compound	space group	system	theory	remark	result
reactant complex of the gas-phase abstraction Ru(cod)(CO)3 + OH → Ru(cyclo[CH2CH2CHCHCH2CHCHCH])(CO)3 + H2O	-	doublet; cod: 1,5-cyclooctadiene	PBE0-D3(BJ)//ωB97X-D3(BJ)	not checked against measurements	relative enthalpy ΔH at 298 K (isolated reactants taken as zero) -119.5 kJ/mol
gallium zinc oxide (amorphous, 2 Ga per 1 Zn)	-	Ga atom (bonded to 4 O; 3.85 Å from the defect) at an O vacancy (charge 0; the missing O was bonded to 2 Ga and 1 Zn; nearest metals Ga at 1.7 Å, Zn at 1.7 Å, Ga at 2.4 Å, Ga at 3.2 Å and Ga at 3.5 Å)	HSE06 on r2SCAN geometries	such values missed their lab check; a learned potential made the glass	C_Q(⁷¹Ga) -12.1 MHz
gas-phase ion-pair formation e⁻ + MgCl(NMe2) → MgCl⁻ + NMe2⁺ (rearranged) + e⁻	-	-	PBE0-D3(BJ)//ωB97X-D3(BJ)	not checked against measurements	E_th (thermochemical, 0 K) 7.00 eV
C2H5 adsorbed on Ru(0001) precovered with 1.3 hfac per nm²	-	1.59 nm² cell, hfac: hexafluoroacetylacetonate	optB88-vdW//rev-vdW-DF2	the same calculation in rev-vdW-DF2 missed its lab check on clean surfaces; the clean surface's cell may differ in width	shift in adsorption energy vs. the clean surface (positive if weaker) -0.18 eV
niobium monocarbide	#225	vacancy-mediated In diffusion, on C's site, paired with a vacancy of C	PBEsol on r2SCAN geometries	not checked against measurements; the ideal crystal is unstable in this method; activation energies built on it missed their lab check	E_m (3D) 2.75 eV; E_saddle,max (solute hops) − E_min (solute–vacancy pair) 2.53 eV
monoclinic ZrO2	P21/c	C on O's site next to Sr on Zr's site, in its lowest form at each charge	HSE06	not checked against measurements	variation in defect formation energy with Fermi level at the top of the valence band, charge state +2, isotropic volume change of -1.5% 255 meV; variation in defect formation energy with Fermi level at the top of the valence band, charge state +2, isotropic volume change of +1.5% -290 meV; strain-induced shift in formation energy under -2% in-plane biaxial strain on (001), q = +2, E_F = E_VBM 210 meV; strain-induced shift in formation energy under +2% in-plane biaxial strain on (001), q = +2, E_F = E_VBM -394 meV; change in defect formation energy at -1% strain under uniaxial stress along [100], charge state +2, Fermi level at the VBM 6 meV; change in defect formation energy at +1% strain under uniaxial stress along [100], charge state +2, Fermi level at the VBM -25 meV
4H-SiC(000-1) slab whose top-layer C atoms are each capped with a single H	-	etch step (*Si)3CH + NF2(g) → (*Si)3C• + NHF2(g) (NF2• taking H), 0.98 nm² cell	rev-vdW-DF2//r2SCAN+rVV10	r2SCAN+rVV10 missed its lab check on barriers; on the hexagonally stacked one of this polytype's two terraces; semilocal DFT tends to lower or remove radicals' barriers	E(TS) − E(adsorbed reactants) 0.70 eV; barrier height relative to the separated reactants 0.54 eV; overall E_a (max. rise from any state to a later one, incl. desorption) 1.25 eV
CoCl2* → CoCl* + Cl* on Si-terminated CoSi2(111) with 9.0 Cl nm⁻² preadsorbed	-	1.12 nm² cell	harmonic transition-state theory on optB88-vdW//rev-vdW-DF2	the same calculation in rev-vdW-DF2 missed its lab check on clean surfaces' barriers; the surface itself rearranges; the layer rearranges into a higher form than its reference, and a lower one may exist; the saddle has no imaginary mode on a rigid slab; may include a further rebuilding of the surface; the saddle is mainly another motion than the bond's breaking	log10 of the backward rate constant in site⁻¹ s⁻¹ at 300 °C and unit coverages 4.7
pentatitanium trisilicide	#193	vacancy-mediated Os diffusion, on Ti's site, paired with a vacancy of Ti	PBEsol on r2SCAN geometries	the same calculation in r2SCAN missed its lab check	E_a for diffusion at constant c_v 3.11 eV
Rh(100) with adsorbed CH2CF2	-	-	rev-vdW-DF2	this method missed its lab check	binding energy to the surface (negative if bound) -1.40 eV; formation energy (gas-phase references: CH4, HF, H2) 2.33 eV
breaking of the Sn–O bond in the SnO2 model compound Sn(OH)3-OSn(OH)3 by the HO2⁻ ion (its O–O bond remaining unbroken) under aqueous conditions	-	3 further explicit waters, etchant at 1 mol/L, a path on which the metal first binds the new group	ωB97M-V/SMD//B3LYP-D4	this method missed its lab check; in ωB97M-V/SMD it lies below a neighboring minimum, so is no barrier from that side; includes the metal's uptake of water; the metal may hold too few waters; forms with a further bridge, which can be much lower, were left out	Gibbs free energy of the second transition state (H transfer) relative to the separated reactants at 25 °C -150.2 kJ/mol
gas-phase reaction CoCp(CO) + SiH3NHSiH3 → CoH(N(SiH3)2)Cp(CO)	-	second reactant: a molecular model of an imide bridge; surface modeled: silicon nitride	transition-state theory with Eckart tunneling on ωB97M-V//ωB97X-D3(BJ)	not checked against measurements; needs a change of spin, so may be far slower; another path, which needs no crossing of spins, may set the rate	decadic logarithm of the infinite-pressure rate coefficient in cm³ s⁻¹ molecule⁻¹ for the singlet route at 300 °C -24.0